DFT results

compound  space group  system  functional  result
GeSi2O6  C222, orthorhombic  +0.75% biaxial strain in the (001) plane  DFT-PBE  calculated band gap 4.48 eV
double perovskite Ca2FeOsO6  P2_1/c, monoclinic  -  DFT-r2SCAN  magnetic moment 0.20 μB per atom
HfZr3O8  I-42m  +0.5% uniaxial strain along [001]  DFT-PBE  volume 11.5 Å³ per atom
YSc2InN4  Pmm2, orthorhombic  -1% biaxial strain in the (001) plane  DFT-PBEsol  electron effective mass 0.25 electron masses
tin diselenide (SnSe2)  P6_3mc, hexagonal  on the lattice of SnS2  PBE+D3(BJ)  mean distance to the nearest neighbour 2.679 Å; mean distance from the Se site to its 3 nearest neighbours 2.680 Å
LuMnNi4In2  R-3m, rhombohedral  -  DFT-PBE  formation energy -0.24 eV per atom
In4GaAlAs6  Cm, monoclinic  -  r2SCANh  calculated smallest direct gap 0.909 eV
Ta4WVC6  P3m1, trigonal  -  DFT-PBE  volume 10.7 Å³ per atom
VTiCN  P4/mmm, tetragonal  +2% uniaxial strain along [001]  DFT-PBEsol  density of states within about 0.2 eV of the Fermi level 0.544 states/eV per atom; mean Fermi velocity 4.824 10⁵ m/s; uniaxial stress, positive in tension 11.19 GPa
Li2HfMoO6  R-3, rhombohedral  -  SevenNet-l3i5 (machine-learned potential)  lowest optical phonon at the zone centre (negative if imaginary) 109.6 cm⁻¹
ZrPI  -  free-standing 2D crystal, +1% biaxial strain in its plane  DFT-r2SCAN  hole mass (harmonic mean over directions) 2.217 m_e; energy relative to the unstrained cell 1.931 meV/atom; mean in-plane stress, positive in tension 0.685 N/m
WMoSe4  P-6m2, hexagonal  +4.5% biaxial strain in the (0001) plane  GFN1-xTB (tight binding)  energy relative to the unstrained cell 40.35 meV/atom; mean in-plane stress, positive in tension 6.903 GPa